Simulation summary

DFT-PBEsol run on trigonal Al3Ni2Ti (P-3m1), Va_Ni^{0}, 24-atom supercell finished: DOS within ~0.4 eV of EF = 0.757 states/eV per atom
optB88-vdW run on rhombohedral ordered In0.5Ga0.5N(11-20) (R-3m), 4.7 Å thick film (remark: doubtful: it includes the strain energy of another functional's geometry) finished: surface energy γ = 1.69 J/m2
DFT-PBEsol run on FeAl (Pm-3m), (110) surface, 10.2 Å film (remark: doubtful: it includes the strain energy of another functional's geometry) finished: surface energy γ = 2.28 J/m2
DFT-PBE run on delafossite PdCoO2 (R-3m) (remark: doubtful) finished: DOS within ~0.2 eV of EF = 0.205 states/eV per atom, average vF = 4.142 10⁵ m/s
DFT-PBE run on Si7C5Ge2 (P1) finished: DOS within ~0.4 eV of EF = 0.127 states/eV per atom
r2SCAN+rVV10 run on orthorhombic ITl, atomically thin sheet, 4-layer slab finished: ionization potential (IP) = 5.30 eV [measured: ITl (Cmcm): ionisation energy 5.6 eV (p-type)]
Stillinger-Weber (force field) run on orthorhombic ordered Cd0.2Hg0.8Se0.8Te0.2 (Imm2) finished: arithmetic mean of the Voigt and Reuss shear moduli = 18.92 GPa, VRH Young's modulus = 50.30 GPa
DFT (LDA) run on CoGeNiSi, slab model of the (001) surface, ~9 Å thick, indexed on the ordered crystal's axes, outermost Co replaced by Pt finished: work function = 4.89 eV
HSE06@PBE run on tetragonal InLiO2 (I4_1/amd) finished: calculated smallest direct gap = 4.012 eV
SevenNet-0 (machine-learned potential) run on alpha-GeSe (Pnma), neutral Ge interstitial, 32-atom cell, Se-rich (remark: doubtful: it includes the strain energy of another functional's geometry) finished: energy of formation = 1.24 eV
vdW-DF-cx run on orthorhombic Co2MoTa3(1 1 0) (Fmm2), 8.5 Å thick film (remark: doubtful: it includes the strain energy of another functional's geometry) finished: surface energy γ = 3.29 J/m2
DFT-PBEsol run on pyrite-type AlHO2(0 0 1), 4.8 Å thick film finished: electron affinity = 2.49 eV